Q: What does ωB97M-V/SMD//B3LYP-D4 give for the first transition state in the aqueous cleavage of the Ti-O bond of Ti(OSiH3)2(OH)-OSiH3 (a cluster model of a silicate of Ti) by HF with H3O⁺ (3 further explicit waters, etchant at 1 mol/L, its parts already together, a path on which the metal first binds the new group; at this point: Ti-F forms and H transfer)?
A: The Ti-O Wiberg bond order (bond to the leaving group) is 0.96, the intrinsic atomic orbital charge on the central Ti is 1.48 e, the intrinsic atomic orbital charge on the leaving O is -0.85 e and the Ti-F Wiberg bond order (forming bond) is 0.12.